Calculated properties

## methylated a-SiO₂ (SiOCH model) with 2.8 Si-CH₃ and 1.4 OH per nm², reaction C-H* + RuO4 → C-(RuO4·H)* at a full inhibitor layer of butanoic acid (bound by nPrCOOH + OH* → C4H7O2* + H2O; 0.7 per nm²), surface cell area 1.45 nm²
ωB97M-V//r2SCAN+rVV10 results
remark: not checked against measurements; its electronic state is in doubt; one patch of a glass that a learned potential made; the slab may have a lower form
ΔE_TS (vs. separated reactants): 0.85 eV
reaction barrier from the adsorbed state: 1.28 eV
change in transition-state energy on inhibition, inhibited minus uninhibited, most favourable site on each surface: 0.06 eV

## bare Ru(0001) slab, reaction [C3H7O]* + HfCl4 → Cl* + [C3H7O]HfCl3* at a full inhibitor layer of isopropanol (bound by iPrOH → C3H7O* + ½ H2; 3.8 per nm²), less one molecule per cell,, surface cell area 1.57 nm²
optB88-vdW//r2SCAN+rVV10 results
remark: not checked against measurements; a higher saddle may lie on the way; an unconfirmed saddle
ΔE_TS (vs. separated reactants): -2.79 eV
reaction barrier from the adsorbed state: 0.22 eV

## amorphous Al2O3 with 7.2 OH per nm², reaction Mo(CO)6 → Mo(CO)5* + CO at a full inhibitor layer of hexanethiol (bound by HexSH + OH* → C6H13S* + H2O; 4.5 per nm²), less one molecule per cell,, 1.11 nm² cell
optB88-vdW//r2SCAN+rVV10 results
remark: not checked against measurements; from a constrained structure, not a true saddle; one patch of a glass that a learned potential made; the slab has a lower form
ΔE_TS (vs. separated reactants): 1.98 eV
reaction barrier from the adsorbed state: 2.71 eV

## bare Mo(110) slab, reaction [C2H5O]* + HfCl4 → Cl* + [C2H5O]HfCl3 at a full inhibitor layer of ethanol (bound by EtOH → C2H5O* + ½ H2; 5.9 per nm²), less one molecule per cell,, surface cell area 1.54 nm²
r2SCAN+rVV10 results
remark: not checked against measurements; the reference layer relaxed to a lower form; the top may be a constrained point on the way into the layer
ΔE_TS (vs. separated reactants): 0.08 eV

## a-Si₃N₄ with an areal density of 4.3 per nm² for NH₂ and 4.3 per nm² for NH, reaction [C5H7O2]* + Hf(OtBu)4 → OtBu* + [C5H7O2]Hf(OtBu)3 (Hf(OtBu)4 = tetrakis(tert-butoxo)hafnium) at a full inhibitor layer of acetylacetone (enol) (bound by Hacac + NH2* → C5H7O2* + NH3; 3.4 per nm²), less one molecule per cell,, surface cell area 1.16 nm²
ωB97M-V//r2SCAN+rVV10 results
remark: not checked against measurements; from a constrained structure, not a true saddle; its edge-sharing tetrahedra may be unusually reactive; one patch of a glass that a learned potential made; the slab has a lower form
ΔE_TS (vs. separated reactants): 3.30 eV

## amorphous HfO2 with 6.7 OH per nm², reaction O-H* + HfCp(NMe2)3 → O-Hf(C5H5)(NMe2)2* + HNMe2 (HfCp(NMe2)3 = (cyclopentadienyl)tris(dimethylamido)hafnium) at a full inhibitor layer of butyl(dimethylamino)dimethylsilane (bound by SiMe2(nBu)(NMe2) + H* → SiC6H15* + C2H7N; 2.5 per nm²), less one molecule per cell,, 1.19 nm² cell
rev-vdW-DF2//r2SCAN+rVV10 results
remark: not checked against measurements; one patch of a glass that a learned potential made
ΔE_TS (vs. separated reactants): 0.24 eV
reaction barrier from the adsorbed state: 1.09 eV
change in transition-state energy on inhibition, inhibited minus uninhibited, most favourable site on each surface: 1.64 eV
adsorbed-product state energy with respect to the isolated reactants: -0.51 eV
overall energy change of reaction from isolated reactants to isolated products: -0.72 eV

## amorphous SiN:H network in which H makes up 20% of the atoms (Si₄₄N₆₂H₂₆ cell), reaction Si-H + H2O → Si-OH + H2 of one molecule with one Si-H bond, attack at Si bearing 1 H and 3 N, leaving H attached to 1 Si, at one 1.49 Å bond selected for a low-energy TS
r2SCAN on r2SCAN+rVV10 geometries results
remark: barely checked against measurements; the glass is a bond-switching model; probably about 0.2 eV too low, to judge by coupled cluster on molecules
TS energy (relative to the isolated molecule and bare glass): 0.83 eV
activation energy relative to the molecule's lowest-energy state next to the bond: 0.48 eV

## otherwise H-covered Si(001)-(2×1) with SB steps (nonrebonded), reaction SiH2(g) → SiH2* (addition to dangling bonds; the Si atom bridges the two sites) at two neighbouring atoms of a step's edge (bare Si and bare Si), 4.73 nm² supercell
HSE06-D3(BJ)//r2SCAN+rVV10 results
remark: r2SCAN+rVV10 missed its lab check on barriers; a barrierless path may exist; a spin crossing wasn't calculated; a structure isn't fully relaxed
relative energy of the transition state (zero = separated reactants): -2.75 eV

## bare TiN(100), reaction Ru(tmm)(CO)3 → Ru(tmm)(CO)2* + CO* (Ru(tmm)(CO)3 = tricarbonyl(trimethylenemethane)ruthenium) at a full inhibitor layer of pyrrole (bound by pyrrole → C4H4N* + ½ H2; 3.9 per nm²), 1.78 nm² cell
r2SCAN+rVV10 results
remark: not checked against measurements; from a constrained structure, not a true saddle; the inhibitors move aside, over an unknown barrier
ΔE_TS (vs. separated reactants): 0.94 eV
reaction barrier from the adsorbed state: 1.98 eV
change in transition-state energy on inhibition, inhibited minus uninhibited, most favourable site on each surface: 1.71 eV

## CH₂-bridged OSG (SiCOH) with CH₂ at 25% of the bridging sites (modeled as Si₃₂C₁₆O₄₈H₃₂), reaction Si-O + H2 → Si-H + H-O of one molecule with one Si-O bond, a single 1.62 Å bond, picked for its low product energy, between the attacked Si (bound to 4 O) and the leaving O (bound to 2 Si, bond angle 162°)
r2SCAN+rVV10 results
remark: barely checked against measurements; the glass is a bond-switching model; probably about 0.2 eV too low, to judge by coupled cluster on molecules
TS energy (relative to the isolated molecule and bare glass): 2.36 eV
activation energy relative to the molecule's lowest-energy state next to the bond: 2.45 eV

## amorphous carbon-doped silicon oxide (SiCOH) with a methyl/Si molar ratio of unity (represented by Si₂₂C₂₂O₃₃H₆₆), reaction Si-O + NH3 → Si-NH2 + H-O of one molecule with one Si-O bond, attack on Si bonded to 3 O and 1 C, cleaving one 1.63 Å bond to O that bridges 2 Si at 140°, site chosen for low TS energy
rev-vdW-DF2 on r2SCAN+rVV10 geometries results
remark: barely checked against measurements; the glass is a bond-switching model; probably about 0.2 eV too low, to judge by coupled cluster on molecules
TS energy (relative to the isolated molecule and bare glass): 0.97 eV

## Si₄₀O₄₀N₁₈C₁₀H₁₄ model of amorphous SiOCN with 11 at.% hydrogen, reaction Si-O + H2O → Si-OH + H-O of one molecule with one Si-O bond, attack on Si bonded to 2 O and 2 N, cleaving one 1.65 Å bond to O that bridges 2 Si at 134°, site chosen for low TS energy
r2SCAN on r2SCAN+rVV10 geometries results
remark: barely checked against measurements; the glass is a bond-switching model; probably about 0.2 eV too low, to judge by coupled cluster on molecules
TS energy (relative to the isolated molecule and bare glass): 0.43 eV
activation energy relative to the molecule's lowest-energy state next to the bond: 0.90 eV

## bare W(110), reaction Ru(tmm)(CO)3 → C7H5O3Ru* + H* (by C-H scission; Ru(tmm)(CO)3 = tricarbonyl(trimethylenemethane)ruthenium) at a full inhibitor layer of ethanol (bound by EtOH → C2H5O* + ½ H2; 6.7 per nm²), less one molecule per cell,, 1.48 nm² cell
r2SCAN+rVV10 results
remark: not checked against measurements; other bonds change too; the inhibitors move aside, over an unknown barrier; the reference layer relaxed to a lower form
ΔE_TS (vs. separated reactants): 0.30 eV
reaction barrier from the adsorbed state: 0.71 eV
change in transition-state energy on inhibition, inhibited minus uninhibited, most favourable site on each surface: 6.07 eV
adsorbed-product state energy with respect to the isolated reactants: -0.21 eV

## a-CaMgSi₂O₆, reaction Mg-O + H2O → Mg-OH + H-O of one molecule with one Mg-O bond, at one 2.01 Å bond picked as typical, with the attacked Mg bonded to 6 O, and the leaving O to 1 Si, 2 Mg and 1 Ca at angles of 100°, 110° and 126° to the bond
r2SCAN on r2SCAN+rVV10 geometries results
remark: barely checked against measurements; a learned potential made the glass; other bonds change too; probably about 0.2 eV too low, to judge by coupled cluster on molecules; the search is unsure in glasses with a metal; the attacked bond doesn't fully break
TS energy (relative to the isolated molecule and bare glass): 1.21 eV

## Cu2O(100) with 5.6 bridging OH per nm² (a model of copper's native oxide), reaction O-H* + Ru(tmm)(CO)3 → O-Ru(CO)3(tmm·H)* (Ru(tmm)(CO)3 = tricarbonyl(trimethylenemethane)ruthenium) at a full inhibitor layer of butanethiol (bound by BuSH + OH* → C4H9S* + H2O; 5.6 per nm²), less one molecule per cell,, 1.43 nm² cell
r2SCAN+rVV10 results
remark: not checked against measurements; from a constrained structure, not a true saddle
ΔE_TS (vs. separated reactants): 3.86 eV
reaction barrier from the adsorbed state: 4.41 eV
change in transition-state energy on inhibition, inhibited minus uninhibited, most favourable site on each surface: 3.67 eV

## porous OSG low-k dielectric (SiCOH) with Si:CH3 = 3:2 (represented by Si₂₇C₁₈O₄₅H₅₄), reaction Si-O + HBr → Si-Br + H-O of one molecule with one Si-O bond, site selected as typical, Si–O distance 1.62 Å, first shell of 3 O and 1 C for the attacked Si and 2 Si for the leaving O, Si–O–Si = 141°
rev-vdW-DF2 on r2SCAN+rVV10 geometries results
remark: barely checked against measurements; the glass is a bond-switching model; probably about 0.2 eV too low, to judge by coupled cluster on molecules
TS energy (relative to the isolated molecule and bare glass): 1.04 eV
activation energy relative to the molecule's lowest-energy state next to the bond: 1.38 eV